When Ni2AuIn2 in P3m1 is calculated with WC, the density of states within about 0.2 eV of the Fermi energy is 0.517 states/eV per atom.